First-principles data

| compound | case | functional | nearest-neighbour Ag–Mo spacing (minimum) [Å] | shortest silver-silver distance [Å] | QTAIM (Bader) atomic charge of the Ag solute [e] | increase in normal expansion over the pure, solute-free grain boundary [Å] |
|---|---|---|---|---|---|---|
| Ag at the Σ = 5 (310)[001] symmetric tilt grain boundary in bcc Mo | dopant on Mo site, 6.37 dopant atoms/nm² | r²SCAN | 2.73 | 3.15 | -0.48 | 0.11 |